Simulation summary

[DFT-HSE06] IrPSe (P213): calculated bandgap = 2.3 eV
[r2SCAN+rVV10] monoclinic C4H12F6N2Si (C2/c): m*_DOS (electrons) = 1.2 m0, N_C (300 K) = 3.3e+19 cm^-3, energy difference between the first and second conduction bands = 0.66 eV, DOS effective mass m*_DOS (holes) = 39 m0, effective valence band density of states (300 K) = 6e+21 cm^-3, energy separation between the two highest valence bands = 0.00 eV
[r2SCAN+U+rVV10] trigonal V2PbCl6 (P-31m): mean Bader charge on lead atoms = 1.37 e, mean Bader charge on vanadium atoms = 1.46 e, mean Bader charge on chlorine atoms = -0.72 e
[DFT-r2SCAN] cubic ThO2: B/G ratio = 2.13, v_l = 5.71 km s⁻¹, transverse sound velocity = 3.07 km s⁻¹, mean acoustic wave velocity = 3.43 km s⁻¹, T_D = 417 K, κ_min = 1.1 W/(m·K) [experimental value: longitudinal speed of sound = 5.68 km/s (fluorite, polycrystal), transverse speed of sound = 3.12 km/s (fluorite, polycrystal), Debye temperature = 415 K (low-temperature limit)]
[GW (G0W0@r2SCAN)] monoclinic Sc2Se2S (C2/m): calculated direct band gap = 2.85 eV, Z_VBM = 0.76, quasiparticle residue at the bottom of the conduction band = 0.75, calculated band gap including spin-orbit coupling = 1.96 eV, calculated spin-orbit-corrected direct band-gap energy = 2.82 eV
[r2SCAN shifted to the HSE06 gap] hexagonal AlNiDy3S7 (P63) (remark: 4f levels left out): threshold energy for direct absorption of 1 per micrometer = 2.99 eV, calculated absorption onset relative to the band gap = 0.11 eV, threshold energy for direct absorption of 10 per micrometer = 3.10 eV, direct optical absorption coefficient α at λ = 589 nm = 0.00 per μm, photovoltaic efficiency limit of a 0.5 μm film from direct optical transitions = 4.4 %
[DFT-r2SCAN] monoclinic Sn4Pt2Sr3 (C2/m): shortest Pt–Sn distance = 2.62 Å, shortest Sr–Pt distance = 3.27 Å, shortest Sr–Sn distance = 3.40 Å
[DFT-r2SCAN] cubic ZnNiCoFe (F-43m): N_3d(E_F) of Fe in states/(eV·Fe atom) = 0.095, N_3d(E_F) of Co in states/(eV·Co atom) = 0.15, N_3d(E_F) of Ni in states/(eV·Ni atom) = 0.13, N_3d(E_F) of Zn in states/(eV·Zn atom) = 0.009
[r2SCAN+U] trigonal BaMoAs2O8 (P-3): bulk modulus B = 48 GPa
[DFT-r2SCAN] Nb10Sn7 (P-31m): shortest Nb–Sn distance = 2.72 Å, shortest Nb–Nb distance = 2.82 Å
[DFT-r2SCAN] orthorhombic Ir3MgCa3 (Cmcm): calculated bandgap = 0.0 eV
[DFT-r2SCAN] tetragonal CsGe (I41/acd): m* of holes parallel to the (001) plane = 1.6 m0, hole effective mass along c = 1.5 m0